First-principles data

crystal	symmetry	case	method	remark	result
alpha-Al$_{2}$O$_{3}$	-	Ga on the Al site paired with Mg on the Al site (GaAl–MgAl), charge +1, spin 1, about C1 symmetry, nucleus: Ga with 6 O at 1.90 to 2.06 Å, part of the defect, 4.86 Å from the atom with the most spin	PBEsol on HSE06 geometries	-	e²qQ/h for ⁶⁹Ga 9.13 MHz; ∫(ρ↑ − ρ↓) dV over the atom's Voronoi cell 0.002 electrons
aqueous cleavage of the Si-O bond of Si(CH$_{2}$OH)(OH)$_{2}$-OSiH$_{3}$ (a cluster model of a low-k film or a silane's monolayer) by H$_{3}$PO$_{4}$	-	3 further explicit waters, etchant at 1 mol/L, associative path	LC-ωPBE-D3(BJ)/SMD//B3LYP-D4	this method missed its lab check; in ωB97M-V/SMD it lies below a neighboring minimum, so is no barrier from that side	Gibbs free energy of the first transition state (Si-O bond formation) relative to the separated reactants at 25 °C 49.1 kJ mol⁻¹
monoclinic HfO$_{2}$	-	Sn on the Hf site paired with the O self-interstitial (Sn$_\text{Hf}$–O$_\text{i}$), charge +1, spin 1/2, about C1 symmetry, nucleus: O with 3 Hf at 2.03 to 2.11 Å, 4.65 Å from the atom with the most spin	DFT-HSE06	-	¹⁷O Fermi contact term -2.96 MHz; anisotropic ¹⁷O hyperfine coupling constant b (A∥ = a + 2b) -2.48 MHz; ¹⁷O quadrupole coupling constant -0.84 MHz; EFG asymmetry (V$_{xx}$ − V$_{yy}$)/V$_{zz}$ 0.55; ∫(ρ↑ − ρ↓) dV over the atom's Voronoi cell 0.014 electrons; atomic p spin population ρ$_{p}$ (PAW sphere) 0.012 electrons
HfSi$_{2}$	Cmcm, #63	self-supporting film (orientation (110), thickness 1.18 nm), 20 atomic layers, both faces Si-terminated and cut 0.38 Å above the next Si layer, 300 K, current along [001]	PBEsol on rescaled r2SCAN geometries	not checked against measurements	width-normalized ballistic conductance at ΔE$_{F}$ = -0.2 eV 4.97 G₀/nm; width-normalized ballistic conductance at ΔE$_{F}$ = -0.1 eV 4.08 G₀/nm; width-normalized ballistic conductance at ΔE$_{F}$ = +0.1 eV 5.08 G₀/nm; width-normalized ballistic conductance at ΔE$_{F}$ = +0.2 eV 4.78 G₀/nm
amorphous 1:3:2 indium-gallium-zinc oxide	-	Zn atom (bonded to 3 O; to 4 O without the defect; 1.84 Å from the defect) at an O vacancy (charge 0; the missing O was bonded to 1 In and 2 Zn; nearest metals Zn at 1.8 Å, In at 1.8 Å, Zn at 1.8 Å, In at 3.4 Å and In at 3.4 Å)	HSE06 on r2SCAN geometries	such values missed their lab check; a learned potential made the glass	⁶⁷Zn quadrupole coupling C_Q (eQV_zz/h) 14.5 MHz
elementary step CH$_{2}$NH$_{2}$* → CH$_{2}$* + NH$_{2}$* over Al/Cu-terminated η2-CuAl(001) with lattice axes ordered b < c < a	-	-	RPBE//rev-vdW-DF2	not checked against measurements	reaction energy with each species adsorbed separately -0.39 eV
otherwise adsorbate-free AlSb(110) surface	-	reaction PH3(g) + Cl* → PH2* + HCl(g) (exchange with a surface group; the molecule's H atom bonds to the surface group's Cl atom, and the rest of the molecule stays on the surface) at a surface Al atom, a neighbouring Sb bears H, 1.61 nm² cell	r2SCAN+rVV10	not checked against measurements; no saddle was found	activation barrier relative to the adsorbed state 2.30 eV
W(NtBu)2(NMe2)2 adsorbed on hydroxylated wurtzite ZnO(0001), with 5.6 bridging OH per nm²	-	coverage 0.69 per nm², intact	r2SCAN+rVV10	the slab has an unscreened polarization field; a bond of the surface opens	shortest bond from adsorbate N to surface Zn 2.03 angstrom; shortest bond from adsorbate W to surface O 1.86 angstrom; largest Δr(W–N) upon adsorption 0.287 angstrom; largest Δr(C–N) upon adsorption 0.045 angstrom; largest Δr(C–H) upon adsorption 0.017 angstrom